DFT results

Al3 Rh1 Ru2 (#123) / optB88-vdW / mean density of states in a window of roughly ±0.2 eV centred on E_F: 0.622 states/eV per atom
TiNi2Sn (Fm-3m) / rMS-RPBEl / mean density of states in a window of roughly ±0.2 eV centred on E_F: 0.624 states/eV per atom / mean magnitude of the group velocity on the Fermi surface: 3.398 10⁵ m/s
Ag1 Al6 Ti1 (#123), using the TiCuAl6 cell parameters / DFT (LDA) / mean density of states in a window of roughly ±0.2 eV centred on E_F: 0.573 states/eV per atom
Li2 Pt3 (#164) / r2SCAN+SOC / mean density of states in a window of roughly ±0.2 eV centred on E_F: 0.356 states/eV per atom
C1 Nb1 Ru1 V1 (#164) / DFT (r2SCAN) / mean density of states in a window of roughly ±0.2 eV centred on E_F: 0.717 states/eV per atom
Al1 Ge1 (#36) / TM / mean density of states in a window of roughly ±0.2 eV centred on E_F: 0.161 states/eV per atom / mean magnitude of the group velocity on the Fermi surface: 10.41 10⁵ m/s
C1 Ge4 Sn3 (#156), +1% strain applied along the [0001] axis / DFT (r2SCAN) (remark: doubtful) / mean density of states in a window of roughly ±0.2 eV centred on E_F: 0.115 states/eV per atom
Al1 Ga3 N2 P2 (#160) / DFT (LDA) / mean density of states in a window of roughly ±0.2 eV centred on E_F: 0.080 states/eV per atom